Simulation summary

## WNb₂SnS₈ (C2/m, No. 12)
GGA-PBEsol results
remark: doubtful: it includes the strain energy of another functional's geometry
ΔHf: -0.78 eV/atom

## Zn₃S₂Se (Imm2, No. 44)
PET-OMat-S (machine-learned potential) results
ΔHf: -0.78 eV/atom

## Pb₃S₂Se (P3̄m1, No. 164)
PET-OMAD-S (machine-learned potential) results
ΔHf: -0.54 eV/atom

## Eu2Hg6Al (C2/m)
PBE+U results
ΔHf: -0.29 eV/atom

## SbB₃N₄ (Pmm2, No. 25)
rev-vdW-DF2 results
ΔHf: -0.09 eV/atom

## In3GaSe4 (P3m1)
PET-OMAD-S+D3(BJ) (machine-learned potential) results
ΔHf: -0.43 eV/atom

## Hf₆GaSn (P6̄m2, No. 187)
PET-OMat-S (machine-learned potential) results
ΔHf: -0.21 eV/atom

## Fe₂PdPt₃Ni₂ (Cmmm, No. 65)
SevenNet-0 (machine-learned potential) results
ΔHf: -0.14 eV/atom

## Li₂Al₂SiGe₃O₁₂ (P1, No. 1)
MACE-MPA-0 (machine-learned potential) results
ΔHf: -2.41 eV/atom

## Zn5Sn (R32)
GGA-PBEsol results
remark: doubtful: it includes the strain energy of another functional's geometry
ΔHf: 0.12 eV/atom

## Ba4ZnCdSn2 (R-3m)
SevenNet-0 (machine-learned potential) results
ΔHf: -0.52 eV/atom

## K₂WCuF₆ (Fm3̄m, No. 225)
GGA-PBEsol results
ΔHf: -2.04 eV/atom